Calculated properties

Q: What does B2GP-PLYP-D3(BJ)//ωB97X-D3(BJ) give for the gas-phase dissociation Co(CO)2(NO)(thf) → Co(CO)2(NO) + THF (thf: tetrahydrofuran) (remark: not checked against measurements)?
A: The energy required to break the bond at T = 0 K is 0.83 eV.

Q: What does CCSD(T)//ωB97X-D3(BJ) give for the dissociation of GeCl3(O2CH) into GeCl2(O2CH) and Cl in the gas phase (remark: not checked against measurements)?
A: The energy required to break the bond at T = 0 K is 3.86 eV.

Q: What does CCSD(T)//ωB97X-D3(BJ) give for the gas-phase dissociation SnCl2(OMe2) → SnCl(OMe2) + Cl (remark: not checked against measurements)?
A: The energy required to break the bond at T = 0 K is 4.11 eV.

Task: estimate the B2GP-PLYP-D3(BJ)//ωB97X-D3(BJ) result for the gas-phase dissociation CoCp(CO)(NCMe) → CoCp(NCMe) + CO (NCMe: acetonitrile) (remark: not checked against measurements; the double hybrid and the other functionals disagree; a ground state's spin is unsure; spin-contaminated).
Answer: energy required to break the bond at T = 0 K 2.43 eV

Q: What does r2SCAN-D4//ωB97X-D3(BJ) give for the gas-phase dissociation Ru(NH2)(hfac)(CO)2 → Ru(hfac)(CO)2 + NH2 (hfac: hexafluoroacetylacetonato) (remark: not checked against measurements)?
A: The energy required to break the bond at T = 0 K is 2.23 eV.

Task: estimate the r2SCAN-D4//ωB97X-D3(BJ) result for the gas-phase dissociation FeCpEt(CO)2 → FeEt(CO)2 + Cp (remark: not checked against measurements).
Answer: energy required to break the bond at T = 0 K 3.21 eV

Q: What does CCSD(T)//ωB97X-D3(BJ) give for the dissociation of SeH(NiPr2) into Se(NiPr2) and H in the gas phase (remark: not checked against measurements)?
A: The energy required to break the bond at T = 0 K is 2.61 eV.

Q: What does CCSD(T)//ωB97X-D3(BJ) give for the gas-phase dissociation ZnMe(tBu) → Zn(tBu) + CH3 (remark: not checked against measurements)?
A: The energy required to break the bond at T = 0 K is 3.03 eV.

Q: What does CCSD(T)//ωB97X-D3(BJ) give for the gas-phase dissociation TaF5(NH3) → TaF5 + NH3 (remark: not checked against measurements)?
A: The energy required to break the bond at T = 0 K is 1.34 eV.

Q: What does r2SCAN-D4//ωB97X-D3(BJ) give for the gas-phase dissociation BMe2(CH2Ph) → BMe2 + CH2Ph (remark: not checked against measurements)?
A: The energy required to break the bond at T = 0 K is 3.52 eV.

Task: estimate the PBE0-D3(BJ)//ωB97X-D3(BJ) result for gas-phase loss of an O atom from WOCl4(thf), giving WCl4(thf) (thf: tetrahydrofuran) (remark: not checked against measurements).
Answer: energy required to break the bond at T = 0 K 5.78 eV

Q: What does ωB97M-V//ωB97X-D3(BJ) give for the gas-phase dissociation S(NEt2)2 → S(NEt2) + NEt2 (remark: not checked against measurements)?
A: The energy required to break the bond at T = 0 K is 1.99 eV.

Task: estimate the PBE0-D3(BJ)//ωB97X-D3(BJ) result for the gas-phase dissociation Y(NMe2)3 → Y(NMe2)2 + NMe2 (remark: not checked against measurements).
Answer: energy required to break the bond at T = 0 K 3.34 eV

Q: What does PBE0-D3(BJ)//ωB97X-D3(BJ) give for the gas-phase dissociation Co(CO)2(NO)(thf) → Co(CO)2(thf) + NO (thf: tetrahydrofuran) (remark: not checked against measurements)?
A: The energy required to break the bond at T = 0 K is 1.89 eV.

Q: What does ωB97M-V//ωB97X-D3(BJ) give for the gas-phase dissociation Co(CO)2(NO)(py) → Co(CO)(NO)(py) + CO (py: pyridine) (remark: not checked against measurements; spin-contaminated)?
A: The energy required to break the bond at T = 0 K is 1.01 eV.

Q: What does CCSD(T)//ωB97X-D3(BJ) give for the gas-phase dissociation SeMe(NHtBu) → SeMe + NHtBu (remark: not checked against measurements)?
A: The energy required to break the bond at T = 0 K is 2.33 eV.